Computed values

Formula  Case  Theory  Expectation value of S² (2 Å apart)  Expectation value of S² (2.2 Å apart)  Expectation value of S² (2.4 Å apart)
isolated system of one neutral potassium atom and one neutral silver atom  lowest-energy spin-unrestricted solution found  scalar-relativistic r2SCAN  0.00  0.00  0.00